Computed values

compound, system, method, remark, molecular adsorption energy (negative if bound) [eV]
"methylated amorphous SiO2 (a model of SiOCH), with 2.8 Si-CH3 and 1.4 OH per nm²", "SiH4 adsorbed, 1.45 nm² cell", HSE06-D3(BJ)//r²SCAN+rVV10, not checked against measurements; one patch of a glass that a learned potential made; the slab may have a lower form, -0.39
a-Si3N4 with 4.3 NH2/nm² and 4.3 NH/nm², "TiCl4 adsorbed on a full inhibitor layer of acetic acid (bound by AcOH + NH2* → C2H3O2* + NH3; 4.3 per nm²), 1.16 nm² cell", r²SCAN+rVV10, not checked against measurements; one patch of a glass that a learned potential made; the slab has a lower form, -1.09
bare (111) face of copper, "1,2,4-triazole adsorbed, 0.88 nm² cell", RPBE//r²SCAN+rVV10, not checked against measurements, -0.05
amorphous Al2O3 with 7.2 OH per nm², "dicarbonyl(methylcyclopentadienyl)(nitrosyl)molybdenum adsorbed on a full inhibitor layer of bis(dimethylamino)dimethylsilane (bound by SiMe2(NMe2)2 + H* → SiC4H12N* + C2H7N; 1.8 per nm²), 1.11 nm² cell", r²SCAN+rVV10, not checked against measurements; one patch of a glass that a learned potential made; the slab has a lower form, -0.64
bare (110) face of tungsten, "dimethylbis(methylcyclopentadienyl)hafnium adsorbed on a full inhibitor layer of aniline (bound by aniline → C6H6N* + ½ H2; 2.0 per nm²), less one molecule per cell,, 1.48 nm² cell", r²SCAN+rVV10, not checked against measurements, -1.38
amorphous HfO2 with 6.7 OH per 100 Å² of surface, "HfCl4 adsorbed on a full inhibitor layer of pyrrole (bound by pyrrole + OH* → C4H4N* + H2O; 3.3 per nm²), 1.19 nm² cell", r²SCAN+rVV10, not checked against measurements; one patch of a glass that a learned potential made, -0.94
bare (0001) face of ruthenium, "HfI4 adsorbed on a full inhibitor layer of butanethiol (bound by BuSH → C4H9S* + ½ H2; 5.7 per nm²), less one molecule per cell,, 1.57 nm² cell", r²SCAN+rVV10, not checked against measurements; it binds more strongly between the inhibitors, -0.72
pristine TiN(100), "tricarbonyl(2,3-dimethylbutadiene)ruthenium adsorbed on a full inhibitor layer of acetylacetone (enol) (bound by Hacac → C5H7O2* + ½ H2; 3.4 per nm²), less one molecule per cell,, 1.78 nm² cell", rev-vdW-DF2//r²SCAN+rVV10, not checked against measurements; its electronic state is in doubt, -0.39